Pb replacing Ti (PbTi) in NiAs-type titanium(II) selenide (1 in every 18 substituted) was studied in r2SCAN+rVV10, where its density of states within about 0.4 eV of the Fermi level equals 0.717 states/eV per atom.

the RbGaP (010) surface in C2/m (4.0-Å-thick slab) was studied in DFT-PBEsol, where its calculated band gap equals 0.57 eV.

Within DFT-PBEsol, Eu2Ti2O5 in P4/mmm is found to have a calculated band gap of 0.00 eV.

A neutral Si-site vacancy (VSi) (next to 2 C) in GeSiC in Cm (36 atoms/cell) was studied in r2SCAN+SOC, where its density of states within about 0.4 eV of the Fermi level equals 0.176 states/eV per atom.

the Cs2MgSnTe4 (100) surface in I-42m (9.0-Å-thick slab) was studied in DFT (r2SCAN), where its electron affinity equals 3.69 eV.

Within BEEF-vdW, the Hf2ZrNbN3 (11-20) surface in R3m (7.9-Å-thick slab) is found to have a work function of 3.60 eV.

Sr3La4O9 in R3 was studied in B3LYP, where its calculated widest gap near the Fermi level equals 4.976 eV and its calculated gap between filled and empty levels equals 4.976 eV.

SrAs2S6 in P-31m was studied in TM, where its formation energy equals -0.42 eV/atom.

Within PET-OMat-S (machine-learned potential), Hf3RuPd2 in P4/mmm (remark: without LO-TO splitting) is found to have a highest zone-center phonon frequency of 176 cm-1.

the MgHf3N (110) surface in Cmcm (9.4-Å-thick slab) was studied in BEEF-vdW, where its density of states within about 0.2 eV of the Fermi level equals 0.976 states/eV per atom.

A neutral La-on-Sr antisite in Sr2LaSbO6 in P21/c (40-atom cell, from the pure elements) was studied in optB88-vdW (remark: doubtful: it includes the strain energy of another functional's geometry), where its formation energy equals 0.00 eV.

the MgPb2S3 (001) surface in Immm (12.2-Å-thick slab) was studied in DFT-PBEsol, where its surface energy equals 0.40 J/m2.